DFT results

Compound	System	Functional	Remark	Bond distance R_O–O [angstrom]	Highest harmonic LVM wavenumber of the defect in a rigid host [cm-1]	Mean atoms-in-molecules (AIM) charge of that oxygen [e]
interstitial oxygen in amorphous InGaZnO4 quenched at 270 K/ps	charge 0, as a peroxide ion, with O bonded to Zn at 1.91 Å, Ga at 2.05 Å, and O bonded to Ga at 1.98 Å, Zn at 1.99 Å	DFT-r2SCAN	a learned potential made the glass	1.501	849	-0.70